Simulation summary

Ti8C5 (space group R-3m), Ta incorporated on the Ti sublattice (3-fold site), 1 out of 16 by MS-B86bl (remark: doubtful: it includes the strain energy of another functional's geometry) -> energy of substitution 0.3 eV
NiCo2Fe2 (space group R3m) by MACE-MPA-0 (machine-learned potential) -> lowest zone-centre optic mode frequency (negative when imaginary) 58.26 cm-1
ZrHfGe2 (space group R-3m) by r2SCAN meta-GGA -> density of states within about 0.4 eV of the Fermi energy 0.236 states/eV per atom
ZnZr2Mg2, (001)-cut slab, thickness: approx. 10 Å, indexing: ordered cell, substitution: Cd for outermost Mg by HSE06 hybrid DFT -> computed VBM–CBM gap 0.0 eV
Hg2Cd3SeTe4 (space group Imm2) by HSE06 hybrid DFT -> computed VBM–CBM gap 0.7 eV
CoFeTaTi (space group F-43m), (110) slab, t_film = 4.2 Å by PBEsol+DMFT -> largest local d moment surviving at long times in the paramagnet 0.221 Bohr magnetons, largest instantaneous d-shell magnetic moment 1.778 Bohr magnetons, quasiparticle mass renormalization 1.271
Sn2GeSi3N8 (space group Cm), S incorporated on the N sublattice (site 1 of 6), 1 out of 16 by r²SCAN+rVV10 (remark: doubtful: it includes the strain energy of another functional's geometry) -> energy of substitution 2.5 eV
Ga2InAs2Sb (space group Cm), (010) slab, t_film = 8.4 Å by HSE06 hybrid DFT -> surface energy 0.5 J/m²
SnO2 (space group Pnma), (001) slab, t_film = 11.3 Å by MVS -> VBM depth below vacuum 8.6 eV; vs observed: SnO2 (P42/mnm): ionisation energy = 8.6 eV
Zr3Ir2NiZnAl2 (space group Amm2), (010) surface, 18.3 Å film by HSE06 hybrid DFT -> computed VBM–CBM gap 0.0 eV
K2CdO2 (space group Pbcn), (010) surface, 6.1 Å film by DFT (PBEsol) -> surface energy 0.6 J/m²
UCuSb (space group P63/mmc), Zr substituting for U, 1 in 12 by PET-OMat-S (machine-learned potential) -> energy of substitution -0.4 eV
Hf8Ti (space group P6/mmm) by AM05 -> E_f 0.1 eV per atom
Ni3PdFe5Mn (space group P4mm), Mo incorporated on the Fe sublattice (site 2 of 5), 20% Mo doping by PBEsol+SOC -> density of states within about 0.4 eV of the Fermi energy 1.040 states/eV per atom, total spin magnetic moment of the cell 15.53 Bohr magnetons, maximum spin magnetic moment on a single atom 3.013 Bohr magnetons, maximum absolute local orbital moment 0.064 Bohr magnetons
SnGe4Si7 (space group P3m1), Pb substituting for Si (site 1 of 7), 1 in 28 by HSE06 hybrid DFT -> computed largest eigenvalue gap in the neighborhood of the Fermi level 0.396 eV, computed energy gap between occupied and unoccupied states 0.396 eV
HP3-SiS2, Ni incorporated on the Si sublattice, 1 out of 8 by r2SCAN meta-GGA -> cell length a 5.583 angstrom, cell parameter along the c axis 8.547 angstrom, average distance from the impurity site to the 4 nearest atoms 2.155 angstrom, ΔV_atom/V_atom -0.341 %